First-principles data

With r2SCAN, we obtain for B substituting for S (4-fold site) in Mo3S4 (space group R-3) (1 in 16) a cell parameter a of 9.408 Å, a c-axis lattice parameter of 10.74 Å, an avg. dopant–NN distance (4 neighbors) of 2.172 Å and a ΔV_atom/V_atom of 0.285 %.
With PBEsol, we obtain for a (001)-oriented surface of Hf2ZnC (space group Cmcm) (4.5 Å slab) a surface energy γ of 1.91 J/m2.
With HSE06, we obtain for NiAs-type PtSn a density of states within about 0.4 eV of the Fermi energy of 0.265 states/eV per atom.
Calculations on a (110)-oriented surface of InCu3O2 (space group Cmce) (11.4 Å slab) with HISS yield a calculated Eg of 1.12 eV.
Calculations on a (001)-oriented surface of BaAu2VSe4 (space group I222) (8.3 Å slab) with HSE06 yield a maximum local spin moment of 1.247 Bohr magnetons.
With PBEsol, we obtain for the (110) surface of RhCo (space group I41/amd) (7.7 Å film) a vacuum work function of 4.67 eV.
With r2SCAN+D3(BJ), we obtain for neutral V_Nb (next to 3 S and 3 Se) in Nb2Sn2S7Se (space group P3m1) (36 atoms per supercell) a mean outward displacement of first-shell atoms from the defect site of 0.201 Å and a greatest distance moved by any host atom of 0.544 Å.
With r2SCAN, we obtain for HfZrAg (space group I4mm) a density of states within about 0.2 eV of the Fermi energy of 0.434 states/eV per atom and an average band velocity magnitude at EF of 4.595 10⁵ m/s.
With HSE12s+SOC, we obtain for neutral V_Al (6-fold site) in La3NiAl5 (space group P31m) (27 atoms per supercell) a density of states within about 0.4 eV of the Fermi energy of 0.489 states/eV per atom.
Calculations on a freestanding sheet of Ge2SnF8 (space group C2/m) (layer count 3) with optB88-vdW yield an electron affinity χ of 3.85 eV.
Calculations on a (001)-oriented surface of Mg4YAg (space group Pmma) (15.3 Å slab) with HSE06 yield a calculated Eg of 0.00 eV.
Calculations on CuZnBi (space group F-43m) with r2SCAN yield a density of states within about 0.4 eV of the Fermi energy of 0.305 states/eV per atom.
Calculations on Sr8Cd2In2Sn3Si (space group Fmm2) with PBEsol yield a ΔEf of -0.51 eV per atom.
With PBEsol, we obtain for a (001)-oriented surface of BaCdS2 (space group Pnma) (20.7 Å slab) an ionization potential of 5.85 eV.
With TASK, we obtain for La substituting for Sr in SrTiVO5 (space group C2/c) (1 in 4) a density of states within about 0.4 eV of the Fermi energy of 0.209 states/eV per atom, an electron spin polarization in an energy window around EF of 98.53 %, a net spin magnetic moment per cell of 5 Bohr magnetons and a maximum local spin moment of 1.181 Bohr magnetons.
Calculations on a (110)-oriented surface of Y2PtAl (space group P4/mmm) (12.5 Å slab) with SG4 yield a density of states within about 0.2 eV of the Fermi energy of 0.642 states/eV per atom.